SiMe2(NMe2)2 adsorbed on amorphous InGaZnO4 with 6.9 OH per nm², molecular adsorption, coverage 0.86 nm⁻² by r2SCAN+rVV10 (remark: not checked against measurements; one small patch, and a learned potential made the glass; the surface is metastable, as it has a lower form; a bond of the surface opens) => adsorption energy (negative if bound) -1.29 eV
SiMe3F adsorbed on β-Si3N4(0001) with 6.0 NH2 and 6.0 NH per nm², molecular adsorption, coverage 0.67 nm⁻² by r2SCAN+rVV10 (remark: not checked against measurements) => adsorption energy (negative if bound) -0.43 eV
HfCp(NMe2)3 adsorbed on bare Pt(111), molecular adsorption, coverage 0.94 nm⁻² by vdW-DF2 (remark: the same calculation in r2SCAN+rVV10 missed its lab check) => adsorption energy (negative if bound) -1.59 eV
SiH3(NMe2) adsorbed on amorphous Si2N2O with 1.7 NH2, 3.4 OH and 3.4 NH per nm², molecular adsorption, coverage 0.85 nm⁻² by r2SCAN+rVV10 (remark: not checked against measurements; one small patch, and a learned potential made the glass; the surface is metastable, as it has a lower form) => adsorption energy (negative if bound) -0.59 eV